DFT results

| compound | symmetry | method | result | experiment |
|---|---|---|---|---|
| Ni3As2O8 | P-1, #2 | HSE06 | density 4.857 g/cm³; mean distance to the nearest neighbour 1.745 Å; lattice constant a 4.977 Å; lattice constant b 5.409 Å; lattice constant c 6.601 Å; mean distance from the Ni site to its 4 nearest neighbours 1.990 Å | Ni3As2O8 (xanthiosite, P21/c): density 5.47 g/cm³ |
| Cu2Au3 | P-3m1, #164 | BEEF-vdW | energy of formation 0.0 eV per atom | - |
| VIn2F6 | C2/m, #12 | PBEsol+U | net moment 0.1 μB per atom | - |
| InPO4 | P6222 | PBEsol | lowest optical phonon at the zone centre (negative if imaginary) -99.56 cm⁻¹; mean electronic relative permittivity 2.461; long-wavelength refractive index (mean over directions) 1.569; birefringence (extraordinary less ordinary index) 0.029 | InPO4 (orthorhombic, Cmcm): refractive index 1.623 (greatest principal value) |